Computed values

Formula  System  Theory  Shortest bond from adsorbate S to surface Ir [Å]
atomic S adsorbed on bare Ir(111)  coverage 0.98 per nm²  RPBE  2.31